compound & case & theory & remark & dipole moment [D] \\
\hline
gaseous Ru(CO)2(tBu-dad) & name: dicarbonyl(1,4-di-tert-butyl-1,4-diazabutadiene)ruthenium & ωB97M-V without VV10//ωB97X-D3(BJ) & a ground state's spin is unsure & 3.22 \\
gaseous MoH(Si(OSiH3)3)(MeCp)(CO)(NO) & - & ωB97X-D3(BJ) & - & 3.97 \\
gaseous RhH(Me-amd)(CH3O)(CO)2 & Me-amd: N,N'-dimethylacetamidinate & ωB97X-D3(BJ) & a species has a lower, rearranged form & 1.60 \\
gaseous Cu(CH3N(CH3)CH2CH(CH2)O)(dmap) & dmap: 1-dimethylamino-2-propoxide & ωB97X-D3(BJ) & a species has a lower, rearranged form & 2.84 \\
gaseous Ir(cyclo[C(CH2CH2)CHCHCHCH])(CO)2 & - & ωB97X-D3(BJ) & - & 3.80 \\
gaseous Rh(Me-amd)Cl2(CO)2 & Me-amd: N,N'-dimethylacetamidinate & ωB97X-D3(BJ) & a species has a lower, rearranged form & 2.90 \\
gaseous IrH(CH2CHCH2)I(CO)3 & - & ωB97X-D3(BJ) & - & 3.84 \\